Within the study of a defect (r2SCAN+rVV10, against HSE06's band edges), Mn on the Si site in CdI2-type silicon(IV) sulfide is found to have an energy of formation of the defect with the Fermi energy at the gap centre, in the growth limit that favours it of -0.21 eV.
Within the study of a defect (r2SCAN, against HSE06's band edges), the H interstitial in wurtzite beryllium monoxide is found to have an energy of formation of the defect with the Fermi energy at the gap centre, in the growth limit that favours it of 3.98 eV.
Within the study of a defect (r2SCAN, against HSE06's band edges), interstitial Ta in SnTa2O6 (C2/c) is found to have an energy of formation of the defect with the Fermi energy at the gap centre, in the growth limit that favours it of 3.63 eV, a ΔEf of the interstitial (EF at mid-gap, μ of the pure element) of 0.45 eV and a ΔHf of the defect at EF = E_VBM + Eg/2 on its energetically preferred site, in its most favorable growth limit of 3.63 eV.
Ag on the Zn site in ordered ZnSe0.875S0.125 (F-43m) was studied in the study of a defect (r2SCAN, against HSE06's band edges, with one trapped carrier's self-interaction removed), where its energy of formation of the defect with the Fermi energy at the gap centre, in the growth limit that favours it equals 0.20 eV and its ΔHf of the defect at EF = E_VBM + Eg/2 on its energetically preferred site, in its most favorable growth limit equals 0.20 eV.
N on the S site in ZnBeS2 (R3m) was studied in the study of a defect (r2SCAN, against HSE06's band edges, with one trapped carrier's self-interaction removed), where its energy of formation of the defect with the Fermi energy at the gap centre, in the growth limit that favours it equals 1.09 eV and its ΔHf of the defect at EF = E_VBM + Eg/2 on its energetically preferred site, in its most favorable growth limit equals 1.09 eV.
Rh on Sn's site in SnGe3O8 (Immm) was studied in the study of a defect (r2SCAN, against HSE06's band edges), where its energy of formation of the defect with the Fermi energy at the gap centre, in the growth limit that favours it equals -0.14 eV.
Within the study of a defect (r2SCAN, against HSE06's band edges), interstitial Zn in coesite (SiO2) (C2/c) is found to have an energy of formation of the defect with the Fermi energy at the gap centre, in the growth limit that favours it of 3.54 eV and a ΔEf of the interstitial (EF at mid-gap, μ of the pure element) of 3.54 eV.
V on Ta's site in Li4TaNb3O12 (R3) was studied in the study of a defect (r2SCAN, against HSE06's band edges), where its energy of formation of the defect with the Fermi energy at the gap centre, in the growth limit that favours it equals 0.54 eV.
Within the study of a defect (r2SCAN, against HSE06's band edges), interstitial Fe in Sr3Ga2O6 (I4/mmm) is found to have an energy of formation of the defect with the Fermi energy at the gap centre, in the growth limit that favours it of 2.13 eV and a ΔEf of the interstitial (EF at mid-gap, μ of the pure element) of 2.13 eV.
The Cl interstitial in ordered Sn0.25Ge0.75Te (R3m) was studied in the study of a defect (r2SCAN+rVV10, against HSE06's band edges), where its energy of formation of the defect with the Fermi energy at the gap centre, in the growth limit that favours it equals 1.18 eV and its ΔEf of the interstitial (EF at mid-gap, μ of the pure element) equals -0.42 eV.
The H interstitial in ordered Ta0.5Nb0.5O2 (C2/m) was studied in the study of a defect (r2SCAN, against HSE06's band edges), where its energy of formation of the defect with the Fermi energy at the gap centre, in the growth limit that favours it equals 1.35 eV.
Within the study of a defect (r2SCAN+rVV10, against HSE06's band edges), Mo on Ag's site in Ag2HgSiTe4 (I-42m) is found to have an energy of formation of the defect with the Fermi energy at the gap centre, in the growth limit that favours it of 2.91 eV.
Within the study of a defect (r2SCAN+rVV10, against HSE06's band edges), Pd on the Ag site in Ag3Sn2Si3P6 (I-43m) is found to have an energy of formation of the defect with the Fermi energy at the gap centre, in the growth limit that favours it of -0.19 eV.
Within the study of a defect (r2SCAN+rVV10, against HSE06's band edges), the H interstitial in WZ indium monophosphide is found to have an energy of formation of the defect with the Fermi energy at the gap centre, in the growth limit that favours it of 1.72 eV.
The C interstitial in CdSnAsP (I212121) was studied in the study of a defect (r2SCAN+rVV10, against HSE06's band edges), where its energy of formation of the defect with the Fermi energy at the gap centre, in the growth limit that favours it equals 3.68 eV and its ΔEf of the interstitial (EF at mid-gap, μ of the pure element) equals 3.68 eV.
The Cl interstitial in lanthanum dimolybdate (La2Mo2O9) (P1) was studied in the study of a defect (r2SCAN, against HSE06's band edges), where its energy of formation of the defect with the Fermi energy at the gap centre, in the growth limit that favours it equals 1.44 eV and its ΔEf of the interstitial (EF at mid-gap, μ of the pure element) equals 0.09 eV.
Within the study of a defect (r2SCAN, against HSE06's band edges), the Al interstitial in ilmenite-type zinc metatitanate (R-3) is found to have an energy of formation of the defect with the Fermi energy at the gap centre, in the growth limit that favours it of -0.51 eV and a ΔEf of the interstitial (EF at mid-gap, μ of the pure element) of -4.11 eV.
Within the study of a defect (r2SCAN+rVV10, against HSE06's band edges), the H interstitial in CdIn4As4Se (R3m) is found to have an energy of formation of the defect with the Fermi energy at the gap centre, in the growth limit that favours it of 1.21 eV.
Sb on the Te site in Cd4BeTe5 (I-4) was studied in the study of a defect (r2SCAN+rVV10, against HSE06's band edges, with one trapped carrier's self-interaction removed), where its energy of formation of the defect with the Fermi energy at the gap centre, in the growth limit that favours it equals 0.47 eV and its ΔHf of the defect at EF = E_VBM + Eg/2 on its energetically preferred site, in its most favorable growth limit equals 0.47 eV.
Within the study of a defect (r2SCAN, against HSE06's band edges), Y on the Ca site in Ca2PO3N (Pnma) is found to have an energy of formation of the defect with the Fermi energy at the gap centre, in the growth limit that favours it of 0.49 eV.
Within the study of a defect (r2SCAN+rVV10, against HSE06's band edges), Br on the S site in ordered Hg0.75Zn0.25S (P-43m) is found to have an energy of formation of the defect with the Fermi energy at the gap centre, in the growth limit that favours it of -0.16 eV.
Interstitial Na in alacranite (As8S9) (P2/c) was studied in the study of a defect (r2SCAN+rVV10, against HSE06's band edges), where its energy of formation of the defect with the Fermi energy at the gap centre, in the growth limit that favours it equals 0.75 eV and its ΔEf of the interstitial (EF at mid-gap, μ of the pure element) equals -1.59 eV.
Co on Si's site in KSi2P3 (C2/c) was studied in the study of a defect (r2SCAN, against HSE06's band edges), where its energy of formation of the defect with the Fermi energy at the gap centre, in the growth limit that favours it equals 2.28 eV.
C on the N site in magnesium boronitride (Mg3BN3) (P4/mmm) was studied in the study of a defect (r2SCAN, against HSE06's band edges, with one trapped carrier's self-interaction removed), where its energy of formation of the defect with the Fermi energy at the gap centre, in the growth limit that favours it equals 0.52 eV and its ΔHf of the defect at EF = E_VBM + Eg/2 on its energetically preferred site, in its most favorable growth limit equals 0.52 eV.
Pd on the Ti site in ordered Ba0.875Sr0.125TiO3 (I4mm) was studied in the study of a defect (r2SCAN, against HSE06's band edges), where its energy of formation of the defect with the Fermi energy at the gap centre, in the growth limit that favours it equals 0.47 eV.
P on the S site in cinnabar (mercury(II) sulfide) (P3221) was studied in the study of a defect (r2SCAN+rVV10, against HSE06's band edges), where its energy of formation of the defect with the Fermi energy at the gap centre, in the growth limit that favours it equals 0.88 eV.
Interstitial P in LuBiO4 (P4/nbm) was studied in the study of a defect (r2SCAN, against HSE06's band edges), where its energy of formation of the defect with the Fermi energy at the gap centre, in the growth limit that favours it equals 0.55 eV and its ΔEf of the interstitial (EF at mid-gap, μ of the pure element) equals -8.91 eV.
Cr on the Ge site in barium tetragermanate (BaGe4O9) (P321) was studied in the study of a defect (r2SCAN, against HSE06's band edges), where its energy of formation of the defect with the Fermi energy at the gap centre, in the growth limit that favours it equals 0.67 eV.
Within the study of a defect (r2SCAN, against HSE06's band edges), the Cu interstitial in ordered In1.5Ga0.5O3 (Ia-3) is found to have an energy of formation of the defect with the Fermi energy at the gap centre, in the growth limit that favours it of 1.18 eV and a ΔEf of the interstitial (EF at mid-gap, μ of the pure element) of 1.18 eV.
Mn on Ta's site in Ba3TaAs3O (Pnma) was studied in the study of a defect (r2SCAN+rVV10, against HSE06's band edges), where its energy of formation of the defect with the Fermi energy at the gap centre, in the growth limit that favours it equals 1.80 eV and its ΔHf of the defect at EF = E_VBM + Eg/2 on its energetically preferred site, in its most favorable growth limit equals 1.80 eV.
The Cr interstitial in ordered Ga0.25Al1.75O3 (R-3) was studied in the study of a defect (r2SCAN, against HSE06's band edges), where its energy of formation of the defect with the Fermi energy at the gap centre, in the growth limit that favours it equals 5.18 eV and its ΔEf of the interstitial (EF at mid-gap, μ of the pure element) equals 4.13 eV.
Within the study of a defect (r2SCAN+rVV10, against HSE06's band edges), the Ni interstitial in BiSbTe3 (R3m) is found to have an energy of formation of the defect with the Fermi energy at the gap centre, in the growth limit that favours it of 1.24 eV and a ΔEf of the interstitial (EF at mid-gap, μ of the pure element) of 0.74 eV.